DFT results

compound, symmetry, functional, result
orthorhombic Al4CuIrSr2, Amm2, r²SCAN, average QTAIM charge of Sr 1.33 e; average QTAIM charge of Ir -4.20 e; average QTAIM charge of Cu -2.37 e; average QTAIM charge of Al 0.98 e
triclinic C14H19BF2O3, P-1, r2SCAN+rVV10, average QTAIM charge of C 0.20 e; average QTAIM charge of H 0.02 e; average QTAIM charge of B 2.48 e; average QTAIM charge of O -1.29 e; average QTAIM charge of F -0.86 e
trigonal SnLiFrF6, P312, r²SCAN, average QTAIM charge of Fr 0.97 e; average QTAIM charge of Li 0.92 e; average QTAIM charge of Sn 2.82 e; average QTAIM charge of F -0.79 e
VS3O9, Cc, r2SCAN+U, average QTAIM charge of V 1.84 e; average QTAIM charge of S 3.44 e; average QTAIM charge of O -1.35 e
trigonal NpAlBaO6, P312, r²SCAN, average QTAIM charge of Ba 1.70 e; average QTAIM charge of Al 2.59 e; average QTAIM charge of Np 2.90 e; average QTAIM charge of O -1.20 e
tetragonal Re2ThLa2N6, I4/mmm, r²SCAN, average QTAIM charge of La 1.89 e; average QTAIM charge of Th 2.31 e; average QTAIM charge of Re 1.60 e; average QTAIM charge of N -1.55 e
CoPtBe2, Fm-3m, r²SCAN, average QTAIM charge of Co -0.42 e; average QTAIM charge of Pt -2.78 e; average QTAIM charge of Be 1.60 e
trigonal InZn2Pd2Ti, P-3m1, r²SCAN, average QTAIM charge of Ti 1.37 e; average QTAIM charge of Pd -0.90 e; average QTAIM charge of Zn 0.11 e; average QTAIM charge of In 0.21 e
hexagonal Al3CrSc3Si2, P-62m, r²SCAN, average QTAIM charge of Sc 1.48 e; average QTAIM charge of Cr -1.34 e; average QTAIM charge of Al 0.65 e; average QTAIM charge of Si -2.52 e
monoclinic AgRu2La6, C2/m, r²SCAN, average QTAIM charge of La 0.82 e; average QTAIM charge of Ru -1.61 e; average QTAIM charge of Ag -1.70 e
orthorhombic RhY, Cmcm, r²SCAN, average QTAIM charge of Y 1.60 e; average QTAIM charge of Rh -1.60 e
tetragonal PdRh4Mg5, P4/mmm, r²SCAN, average QTAIM charge of Mg 1.58 e; average QTAIM charge of Rh -1.62 e; average QTAIM charge of Pd -1.42 e
La2PtGa8, P4/mmm, r²SCAN, average QTAIM charge of La 1.26 e; average QTAIM charge of Pt -1.40 e; average QTAIM charge of Ga -0.14 e
trigonal RhNiCdF6, P-31c, r2SCAN+U, average QTAIM charge of Cd 1.55 e; average QTAIM charge of Ni 1.50 e; average QTAIM charge of Rh 1.28 e; average QTAIM charge of F -0.72 e
Sr3GaN3, R3m, r²SCAN, average QTAIM charge of Sr 1.42 e; average QTAIM charge of Ga 1.27 e; average QTAIM charge of N -1.84 e
tetragonal Cu4SrP2, P42/mnm, r²SCAN, average QTAIM charge of Sr 1.35 e; average QTAIM charge of Cu 0.17 e; average QTAIM charge of P -1.01 e